AlEt3 adsorbed on hydroxylated wurtzite ZnO(0001), with 5.6 bridging OH per nm² (coverage 0.92 per nm², intact) was studied in RPBE-D3//r²SCAN+rVV10 (remark: not checked against measurements; the slab has an unscreened polarization field; counts from the monomer, though the vapour can be largely dimers; at best metastable, as a reacted form is lower in r2SCAN+rVV10; a bond of the surface opens), where its adsorption energy (negative if bound) equals -2.60 eV.